Calculated properties

| compound | symmetry | system | theory | DOS within ~0.4 eV of E_F [states/eV per atom] |
|---|---|---|---|---|
| Co2Ni2InSnSb2 | Pmm2, no. 25 | - | PBEsol+SOC | 0.769 |
| MgLa3O | Pm-3m, no. 221 | neutral vacant La site, 40-atom cell | HSE12 | 0.642 |